Computed values

formula, case, method, remark, result
oxygen vacancy with incorporated hydrogen near the interface between amorphous HfO2 and the amorphous InGaZnO4 beneath it, 1.1 Å from interface 1 on the amorphous HfO2 side, HSE, one site in one model; the defect moves or rebonds away from this site; a lower state of another sort isn't counted; a lower structure may be missing; the passivant doesn't stay bonded at the defect; includes a wider rearrangement of the stack; not checked against measurements, "H dissociation energy to interstitial H 5.6 Å into a-HfO2, E_F at the VBM of a-InGaZnO4 0.18 eV; binding energy of H relative to interstitial H at 5.6 Å into the amorphous HfO2, positive for bound, E_F at the a-InGaZnO4 midgap 0.18 eV; binding energy versus interstitial H 5.6 Å into amorphous HfO2, positive if bound, n-type limit with E_F at the a-InGaZnO4 CBM 0.18 eV"
O dangling bond (backed by three Hf) with added H near the interface of amorphous HfO2 on monolayer WS2, 1.5 Å from interface 2 on the amorphous HfO2 side, r²SCAN+rVV10, one site in one model; a lower structure may be missing; not checked against measurements, binding energy (positive if bound) relative to interstitial H 5.6 Å into the amorphous HfO2 (Fermi level at the VBM of monolayer WS2) 0.41 eV; binding energy (positive if bound) relative to interstitial H 5.6 Å into the amorphous HfO2 (Fermi level at mid-gap of monolayer WS2) 0.41 eV; binding energy (positive if bound) relative to interstitial H 5.6 Å into the amorphous HfO2 (Fermi level at the CBM of monolayer WS2) 0.41 eV